{"compound": "Ir(111) with one fcc-bound O atom per four top-layer Ir atoms (2×2 periodicity)", "system": "surface Ir atom (bonded to O and 9 Ir, and to Si of the adsorbate; 1.2 Å below the adsorbate-free surface's top heavy atom) beside intact adsorbed SiBr4, adsorbed at a surface density of 0.98 × 10¹⁴ per cm²", "method": "PBEsol ΔSCF on r2SCAN+rVV10 geometries", "remark": "its lab check passed, but had no case like this; at best metastable, as a reacted form is lower", "Ir 4f7/2 BE (vs. EF, one-point calibration to experiment) [eV]": 60.61, "Ir 4f7/2 CLS relative to the substrate component [eV]": -0.20}
{"compound": "MoO2Cl2 + H2S → MoO(OH)(SH)Cl2 (addition, gas phase)", "method": "PW6B95-D3(BJ)//ωB97X-D3(BJ)", "remark": "not checked against measurements", "enthalpy change from reactants to products at 298 K [kJ/mol]": 15.8}
{"compound": "wet-etch step in which aqueous OH⁻ breaks the Ge-Si bond of the SiGe cluster model Ge(SiH3)(OH)2-SiH3", "system": "2 additional explicit water molecules, 1 M etchant, associative mechanism", "method": "ωB97M-V/SMD//B3LYP-D4", "remark": "this method missed its lab check", "ΔE_elec of the product complex vs. separated reactants [kJ/mol]": -78.1}
{"compound": "Si(111) terminated with one Cl per outermost Si atom", "system": "etch step (*Si)3SiCl + Br(g) → (*Si)2SiBrCl + *Si• (Br• breaking the Si-Si back bond), lateral cell area of 1.15 nm²", "method": "r2SCAN+rVV10", "remark": "this method missed its lab check on barriers; semilocal DFT tends to lower or remove radicals' barriers; without the halogen atom's spin-orbit coupling", "ETS − E_separated reactants [eV]": 0.75}
{"compound": "O interstitial near where Al2SiO5 meets the (0001) face of GaN", "system": "4.6 Å deep in amorphous Al2SiO5, from the N-face GaN(000-1) interface (no. 2), bonded to 2 Al and 1 O (charge 0) or to 2 Al (charge -2)", "method": "HSE06", "remark": "one site in one model", "total spin magnetisation in charge state 0 [Bohr magnetons]": 0.00, "d(O–O), shortest bond of the O atom, q = 0 [Å]": 1.466, "IAO atomic charge of O for the defect in charge state 0 [e]": -0.46}
{"compound": "hafnium zirconate", "space_group": "Pc", "system": "Co_{Hf}, polar orthorhombic phase, Hf and Zr in alternate (001) planes, charge -1, spin 2, about C1 symmetry, nucleus: O with 1 Co at 2.01 Å, 1 Hf at 2.02 Å and 1 Zr at 2.13 Å, 2.01 Å from the atom with the most spin", "method": "PBEsol on HSE06 geometries", "isotropic hyperfine parameter a for ¹⁷O [MHz]": -14.4, "A_dip(¹⁷O) (A∥ = A_iso + 2A_dip) [MHz]": -3.82, "¹⁷O nuclear quadrupole coupling e²Qq/h [MHz]": -2.09, "spin density integrated over the atom's Voronoi cell [electrons]": 0.148}
{"compound": "gallium mononitride", "system": "nearest-neighbor F_{N}–In_{Ga} pair, charge 0, atom: N with 3 Ga at 1.90 to 1.92 Å and 1 In at 2.18 Å, 2.2 Å from the defect", "method": "HSE06 ΔSCF on r2SCAN geometries", "remark": "such values missed their lab check", "N 1s core-level shift relative to the perfect crystal [eV]": -0.59}
{"compound": "AlN(0001), with NH2 on three in four of the top Al atoms and NH3 on the rest, after adsorbing 2.0 HCl per nm²", "system": "reaction HCl(g) → HCl(surface, split or whole), 1.00 nm² cell", "method": "HSE06//r2SCAN+rVV10", "remark": "not checked against measurements; a rebuilt layer, which a real surface needn't reach; the polar slab has an unscreened field", "coverage-averaged reaction energy, 0 → this coverage [eV]": -1.39, "incremental reaction energy, averaged from 1.0 per nm² up to this coverage [eV]": -1.43}